Simulation summary

1. Co₄Ni (Immm), +2.4% biaxial strain parallel to (100): DFT-LDA density of states within about 0.2 eV of the Fermi level 1.221 states/eV per atom, spin polarisation near the Fermi level -72.78 %, largest spin moment on one atom 1.631 μB
2. PtTa2S4Se2 (C2/m): r2SCAN meta-GGA density of states within about 0.2 eV of the Fermi level 0.154 states/eV per atom